First-principles data

1. scheelite-type SrMoO4 (space group I41/a), K substituting for Sr, 1 in 8: DFT (LDA) (remark: doubtful) total spin magnetic moment of the cell 0.006 μ_B, maximum local spin moment 0.000 μ_B